Formula; Symmetry; System; Functional; Remark; A_iso(¹⁷⁷Hf) [MHz]; ¹⁷⁷Hf anisotropic hyperfine parameter b (A∥ = a + 2b) [MHz]
monoclinic hafnia; P2₁/c, monoclinic; Nb-on-Hf substitution adjacent to a Sr-on-Hf substitution, charge 0, spin 1/2, about C1 symmetry, nucleus: Hf with 7 O at 2.03 to 2.22 Å, 3.08 Å from the atom with the most spin; r2SCAN on HSE06 geometries; "this charge is never the stable one; the isotropic part lacks core polarization"; -7.52; -0.37